{"compound": "α-cristobalite SiO2(101) surface with 4.9 single silanol groups per nm²", "system": "C atom (in C2H5Cl3Mo; bonded to 2 H, C and Mo) of the adsorbed product of the step O-MoCl4* + BEt3 → O-MoEtCl3* + BEt2Cl (earlier: MoCl5 binds at O-H and loses Cl as HCl), adsorbed at an areal density of 0.61/nm²", "method": "r2SCAN+rVV10", "remark": "the product may have lower forms", "carbon–hydrogen bond length [angstrom]": 1.09, "r(C-C) [angstrom]": 1.53, "carbon–molybdenum bond length [angstrom]": 2.12, "vertical distance above the highest heavy atom of the adsorbate-free surface [angstrom]": 2.5}